(Y_Hf, V_O) defect pair at the 180° domain wall parallel to (010) in the polar orthorhombic Pca2₁ phase of HfO2, Pbca-like DW, reversed tetragonal mode, in-register polar layers, q = +1, pair at nonpolar parent positions (0, 0, 0) and (-0.25, -0.25, -0.25), O site (CN = 3), ADW = 53 Å² per pair, DW motion via the through-cation-plane O path
functional: HSE06 on r²SCAN+rVV10 geometries
remark: not checked against measurements
ΔE‡ for motion of the undefected domain wall, same area of wall: 0.930 eV

(Al_Zr, V_O) defect pair at the 180° domain wall parallel to (100) in the polar orthorhombic Pca2₁ phase of ZrO2, with the tetragonal pattern reversed and the polar layers in register, charge +1, defect at (0, 0, 0) and (0.25, -0.25, 0.25) of the non-polar parent's cell, 3-fold O site, one defect per 51 Å² of wall, wall moving with oxygen crossing the cation plane
functional: PBEsol on r²SCAN+rVV10 geometries
remark: not checked against measurements
ΔE‡ for motion of the undefected domain wall, same area of wall: 0.086 eV

Sc substituting for Al paired with O substituting for N at the 180° domain wall on (21-30) in wurtzite AlN, kinked IDB*, kink spacing 2½ cells, migrating by kink motion, charge state +1, defect at fractional coordinates (0.333, 0.667, 0) and (-0.333, 0.333, 0) of the nonpolar parent cell, one defect per 123 Å² of wall
functional: r²SCAN+rVV10
remark: not checked against measurements
ΔE‡ for motion of the undefected domain wall, same area of wall: 1.518 eV

O vacancy at the 180° domain boundary on the (010) plane in polar Pca2₁ HfO2, locally Pbca boundary, tetragonal motif reversed, polar layers not offset, defect with charge +1 at (0.25, 0.25, 0.25) in the paraelectric parent cell, O site in 4-fold coordination, 53 Å² of boundary per defect, boundary motion via O ions crossing the metal-atom plane
functional: LDA on r²SCAN+rVV10 geometries
remark: not checked against measurements
ΔE‡ for motion of the undefected domain wall, same area of wall: 0.840 eV

V_O at a (10-10) 180° domain wall in wurtzite ZnO, zigzag-type IDB*, defect charge state +2, defect coverage of one per 101 Å² of wall, planar wall displacement
functional: PBEsol on r²SCAN+rVV10 geometries
remark: not checked against measurements
ΔE‡ for motion of the undefected domain wall, same area of wall: 1.460 eV

Ca substituting for Al at the 180° domain wall on (11-20) in wurtzite AlN, armchair 180° wall, charge state -1, A = 107 Å² per defect, wall moved as a whole and held flat
functional: r²SCAN+rVV10
remark: not checked against measurements
ΔE‡ for motion of the undefected domain wall, same area of wall: 2.042 eV

Be in place of Al at the 180° domain wall on (11-20) in wurtzite AlN, the armchair inversion boundary, charge -1, one defect per 107 Å² of wall, wall moving held flat
functional: r²SCAN+rVV10
remark: not checked against measurements
ΔE‡ for motion of the undefected domain wall, same area of wall: 2.042 eV

proton bound to oxygen at the 180-degree domain wall on (100) in polar orthorhombic (Pca21) HfO2, with the tetragonal pattern reversed and the polar layers in register, charge +1, defect at (0.25, 0.75, 0.25) of the non-polar parent's cell, 3-fold O site, one defect per 51 Å² of wall, wall moving with oxygen crossing the cation plane
functional: r²SCAN on r²SCAN+rVV10 geometries
remark: not checked against measurements
ΔE‡ for motion of the undefected domain wall, same area of wall: 0.090 eV

Gd-for-Hf substitution at the (010)-plane 180° ferroelectric domain wall in o-phase (Pca2_1) HfO2, tetragonal motif maintained across the boundary, polar layers not offset, defect with charge -1 at (0, 0, 0) in the paraelectric parent cell, 53 Å² of boundary per defect, boundary motion via O ions shifting inside their own cation tetrahedra
functional: LDA on r²SCAN+rVV10 geometries
remark: not checked against measurements
ΔE‡ for motion of the undefected domain wall, same area of wall: 0.191 eV

(Al_Hf, V_O) defect pair at the 180° domain wall parallel to (100) in the polar orthorhombic Pca2₁ phase of HfO2, with the tetragonal pattern reversed and the polar layers in register, charge +1, defect at (0, 0, 0) and (-0.25, -0.25, -0.25) of the non-polar parent's cell, 3-fold O site, one defect per 51 Å² of wall, wall moving with oxygen crossing the cation plane
functional: HSE06 on r²SCAN+rVV10 geometries
remark: not checked against measurements
ΔE‡ for motion of the undefected domain wall, same area of wall: 0.097 eV

F-for-O substitution at the (010)-plane 180° ferroelectric domain wall in o-phase (Pca2_1) HfO2, locally Pbca boundary, tetragonal motif reversed, polar layers not offset, defect with charge +1 at (0.25, 0.25, 0.25) in the paraelectric parent cell, O site in 4-fold coordination, 53 Å² of boundary per defect, boundary motion via O ions crossing the metal-atom plane
functional: r²SCAN on r²SCAN+rVV10 geometries
remark: not checked against measurements
ΔE‡ for motion of the undefected domain wall, same area of wall: 0.856 eV

vacancy of O at the 180° domain wall on (11-20) in R3c LiNbO3, Y-wall, charge state +2, defect site (0.875, 0.25, 0.625) in rhombohedral coordinates of the non-polar reference structure, 82 Å² wall area per defect
functional: r²SCAN+rVV10
remark: not checked against measurements
ΔE‡ for motion of the undefected domain wall, same area of wall: 0.212 eV

Sc-for-Hf substitution at the (010)-plane 180° ferroelectric domain wall in o-phase (Pca2_1) Hf0.5Zr0.5O2, wall preserving the tetragonal pattern and polar-layer registry, alternating cation layers stacked along c, defect of charge -1 at (0, 0, 0) in the nonpolar parent cell, one per 53 Å² of wall, oxygen shifting only within its metal tetrahedron as the wall advances
functional: r²SCAN+rVV10
remark: not checked against measurements
ΔE‡ for motion of the undefected domain wall, same area of wall: 0.141 eV

V_Al at a (10-10) 180° domain wall in wurtzite AlN, zigzag-type IDB*, defect charge state -3, defect coverage of one per 185 Å² of wall, planar wall displacement
functional: HSE06 on r²SCAN+rVV10 geometries
remark: not checked against measurements
ΔE‡ for motion of the undefected domain wall, same area of wall: 5.947 eV

Ge in place of Al at the 180° domain wall on (10-10) in wurtzite AlN, the zigzag inversion boundary IDB*, charge +1, one defect per 93 Å² of wall, wall moving held flat
functional: LDA on r²SCAN+rVV10 geometries
remark: not checked against measurements
ΔE‡ for motion of the undefected domain wall, same area of wall: 2.976 eV

(Y_Zr, V_O) defect pair at the 180° domain wall parallel to (010) in the polar orthorhombic Pca2₁ phase of ZrO2, tetragonal mode preserved across the wall, polar layers in registry, charge state +1, defect pair at (0, 0, 0) and (-0.25, -0.25, 0.25) in the nonpolar parent cell, 3-fold coordinated O site, one pair per 54 Å² of wall, wall motion with O remaining inside its cation tetrahedron
functional: LDA on r²SCAN+rVV10 geometries
remark: not checked against measurements
ΔE‡ for motion of the undefected domain wall, same area of wall: 0.174 eV